Computed values

## fluorinated monoclinic HfO2(-111), with 18.3 F per nm², surface F atom (bonded to Hf, and to Al of the adsorbate; 0.5 Å below the adsorbate-free surface's top heavy atom) beside intact adsorbed AlMe2Cl, coverage 0.76 per nm²
r2SCAN ΔSCF on r2SCAN+rVV10 geometries results
remark: its lab check passed, but had no case like this; the surface is metastable, as it has a lower form; a bond of the surface opens
F 1s binding energy (referenced to the vacuum level of the adsorbate-free surface, calibrated to one measured line): 692.71 eV

## β-Si₃N₄(0001) surface with 6.0 F and 6.0 NH per nm², surface F atom (bonded to Si, and to Hf of the adsorbate; level with the adsorbate-free surface's top heavy atom) beside intact adsorbed HfCl4, surface coverage 0.67 nm⁻²
r2SCAN ΔSCF on r2SCAN+rVV10 geometries results
remark: its lab check passed, but had no case like this
F 1s binding energy (referenced to the vacuum level of the adsorbate-free surface, calibrated to one measured line): 692.52 eV